First-principles data

Calculations on ZnCoIrO6 (P-31c) with r2SCAN+U yield a minimum Co–O interatomic distance of 1.88 Å, a minimum Ir–O interatomic distance of 1.90 Å and a minimum Zn–O interatomic distance of 2.10 Å.
With r2SCAN+rVV10, we obtain for Y8SbP3Te4 (R-3m) a rigidity modulus of 47.5 GPa, a modulus of elasticity in tension of 118 GPa, a Poisson ratio (ν) of 0.24, a calculated density of 5.60 g/cm³, an inverse volume compressibility of 74.5 GPa and an elastic anisotropy (universal index) of 0.85.